formula & space group & system & theory & result \\
\hline
KCaRhH6 (potassium calcium rhodium hydride) & F-43m & - & HSE06 & calculated smallest direct band-gap energy E_g,dir 4.47 eV; calculated E_g^SOC 4.22 eV; calculated direct band gap with SOC 4.43 eV \\
KCuCl2F & I4/mcm & - & r²SCAN+U & Cu–F nearest-neighbor distance 1.93 Å; Cu–Cl nearest-neighbor distance 2.27 Å; K–Cl nearest-neighbor distance 3.22 Å \\
MgScHf2N4 (magnesium scandium hafnium nitride) & Imma & - & r2SCAN & Sc 3d electron count per atom (filled states) 1.5; Sc 3d-band center vs. E_F (occupied states) -4.20 eV; Hf 5d electron count per atom (filled states) 2.2; Hf 5d-band center vs. E_F (occupied states) -5.06 eV; N 2p electron count per atom (filled states) 4.3; N 2p-band center vs. E_F (occupied states) -4.77 eV \\
FeICl5 & C2/c & - & HSE06 & magnitude of the largest Fe magnetic moment within atomic spheres 3.89 μB; magnitude of the largest I magnetic moment within atomic spheres 0.32 μB; magnitude of the largest Cl magnetic moment within atomic spheres 0.17 μB \\
Na2Rh2GeO6 & C2/m & - & r2SCAN & mean Bader effective charge Q_B of Na 0.88 e; mean Bader effective charge Q_B of Rh 1.31 e; mean Bader effective charge Q_B of Ge 2.39 e; mean Bader effective charge Q_B of O -1.13 e \\
Sc-Ru-Zn compound Sc6RuZn5 & Cmmm & - & r2SCAN & imaginary part of the interband dielectric function at 3 eV 12; imaginary part of the interband dielectric function at 5 eV 8.4 \\
Zr-Fe-Cu compound Zr8Fe3Cu & C222 & - & r2SCAN & density of states at the Fermi level 1.13 per eV per atom \\
Sr6La2Al5Ta3O24 & R-3m & - & r2SCAN & bandgap (r2SCAN, SOC not included) 4.04 eV \\
Ba2InO4 (barium indium oxide) & I4/mmm & - & r2SCAN & VLT (10 nm film) 89 %; width of the hyperbolic region 0.04 eV; mean interband ε″ (800–2500 nm) 6.4 \\
Ni-Rh-Au compound Ni2RhAu & P4/mmm & - & r2SCAN & absorption cross section per particle volume (C_abs/V) for a small sphere immersed in water, 400 to 700 nm 15 μm²/μm³; absorption cross section per particle volume (C_abs/V) for a small sphere immersed in water, 700 to 1350 nm 2.8 μm²/μm³ \\
ordered Rb0.5Na0.5I & R-3m & - & r²SCAN+rVV10 & calculated energy band gap 4.30 eV \\
MnVSe4 & C2/m & - & r²SCAN+rVV10 & mean Bader effective charge Q_B of Mn 1.12 e; mean Bader effective charge Q_B of V 1.41 e; mean Bader effective charge Q_B of Se -0.63 e \\
Na5CuO2Te & P4/mmm & - & r2SCAN & Cu–O nearest-neighbor distance 1.78 Å; Na–O nearest-neighbor distance 2.36 Å; Na–Te nearest-neighbor distance 3.18 Å \\
ZrTiTe3 (zirconium titanium telluride) & P2_1/m & - & r²SCAN+rVV10 & stiffness matrix element C44 41.7 GPa; stiffness matrix element C55 39.3 GPa; stiffness matrix element C66 30.9 GPa; stiffness matrix element C15 -5.9 GPa; stiffness matrix element C25 3.3 GPa; stiffness matrix element C35 7.4 GPa \\
Sr-Pd-Al compound SrPdAl5 & P4/mmm & - & r2SCAN & Pd–Al nearest-neighbor distance 2.59 Å; nearest-neighbour Al–Al distance 2.74 Å; Sr–Al nearest-neighbor distance 3.08 Å \\
UCrP (uranium chromium phosphide) & P2_1/m & - & r2SCAN & unsigned on-site spin magnetic moment (Cr, w/ SOC) 2.61 μB \\
Mg-Pd-Cu compound Mg2Pd3Cu & P-3m1 & - & r2SCAN & imaginary part of the interband dielectric function at 0.5 eV 71; imaginary part of the interband dielectric function at 0.75 eV 52; imaginary part of the interband dielectric function at 1 eV 34; imaginary part of the interband dielectric function at 1.25 eV 23; imaginary part of the interband dielectric function at 1.5 eV 19; imaginary part of the interband dielectric function at 2 eV 13 \\
khibinskite (K2ZrSi2O7) & - & - & r2SCAN & mean Bader effective charge Q_B of K 0.87 e; mean Bader effective charge Q_B of Zr 2.78 e; mean Bader effective charge Q_B of Si 3.32 e; mean Bader effective charge Q_B of O -1.59 e \\
TiTcFeSb (titanium technetium iron antimonide) & F-43m & 57Fe Mössbauer spectroscopy & r2SCAN & chemical isomer shift of Fe relative to metallic α-iron 0.50 mm/s; Fe quadrupole splitting 0.00 mm/s \\
PuCl2F2 & Cmmm & - & r²SCAN+rVV10 & b-axis hole mass m_h,b 9.4 m0; hole effective mass along [001] 16 m0; m*_h,a 21 m0 \\
La-Pt-Ag-Sn compound La2Pt3AgSn4 & P-4m2 & - & r2SCAN & imaginary part of the interband dielectric function at 0.5 eV 44; imaginary part of the interband dielectric function at 0.75 eV 27; imaginary part of the interband dielectric function at 1 eV 21; imaginary part of the interband dielectric function at 1.25 eV 19; imaginary part of the interband dielectric function at 1.5 eV 16; imaginary part of the interband dielectric function at 2 eV 17 \\
BaEuI4 (barium europium iodide) & C2/c & - & r²SCAN+rVV10 & mean atoms-in-molecules (AIM) basin volume for Ba 29.0 Å³; mean atoms-in-molecules (AIM) basin volume for Eu 22.9 Å³; mean atoms-in-molecules (AIM) basin volume for I 53.4 Å³ \\
Sb3Te & Pmm2 & - & r²SCAN+rVV10 & plasma energy 7.43 eV; root mean square (RMS) electron velocity on the Fermi surface 10.9 ×10⁵ m/s; electrical resistivity times electron MFP 10.6 ×10⁻¹⁶ Ω m²; ω_p,min 6.25 eV; ω_p,max 8.62 eV; resistivity–mean free path product along the best axis 8.06 ×10⁻¹⁶ Ω m² \\
UMnAsN & P4/nmm & - & r2SCAN & U 6d partial density of states at the Fermi level per eV per U atom 0.081; U 5f partial density of states at the Fermi level per eV per U atom 1.47; Mn 3d partial density of states at the Fermi level per eV per Mn atom 0.15; As 4s partial density of states at the Fermi level per eV per As atom 0.005; As 4p partial density of states at the Fermi level per eV per As atom 0.070; N 2p partial density of states at the Fermi level per eV per N atom 0.020 \\
FeHfCl6 (iron hafnium chloride) & C2/c & - & r²SCAN+U+rVV10 & hole density-of-states effective mass 14 m0; N_v at 300 K 1.3e+21 cm⁻³; energy separation to the next valence band of the same spin 0.68 eV \\
SrCa7Mn6Ti2O20 & P1 & - & r²SCAN+U & magnetic moment 0.44 μ_B/atom \\
Hf3Fe4Ge2Si2 & Immm & - & r2SCAN & EFG tensor eigenvalue V_zz for Fe -4.54 ×10²¹ V/m²; electric field gradient asymmetry η at the iron nucleus 0.31; EFG tensor eigenvalue V_zz for Ge 7.94 ×10²¹ V/m²; electric field gradient asymmetry η at the germanium nucleus 0.50; modulus of the germanium nuclear quadrupole coupling e²Qq/h 37.6 MHz; max. NQR freq. (Ge) 6.14 MHz \\
Ba3Sn2As4 (barium tin arsenide) & P2_1/c & - & r²SCAN+rVV10 & shear modulus 24.1 GPa; Young modulus 60.2 GPa; Poisson ratio 0.25; mass density 5.34 g cm⁻³; hydrostatic bulk modulus 39.9 GPa; universal anisotropy 1.1 \\
Ho3GaS6 (holmium gallium sulfide) & Cmc2_1 & - & r2SCAN & shear modulus 34.4 GPa; Young modulus 89.1 GPa; Poisson ratio 0.29; mass density 5.59 g cm⁻³; hydrostatic bulk modulus 71.9 GPa; universal anisotropy 0.48 \\
CoPtSe4 & C2/m & - & r²SCAN+rVV10 & reflectivity at 450 nm 54 %; reflectivity at 550 nm 50 %; reflectivity at 633 nm 46 %; reflectivity at 650 nm 46 % \\
Sc2ZnGe2 & P4/mbm & - & r2SCAN & Sc 3d partial density of states at the Fermi level per eV per Sc atom 0.58; Zn 3d partial density of states at the Fermi level per eV per Zn atom 0.014; Ge 4s partial density of states at the Fermi level per eV per Ge atom 0.006; Ge 4p partial density of states at the Fermi level per eV per Ge atom 0.16 \\
Ca-Rh-Ir compound CaRhIr & Imma & - & r2SCAN & imaginary part of the interband dielectric function at 3 eV 10; imaginary part of the interband dielectric function at 5 eV 5.4 \\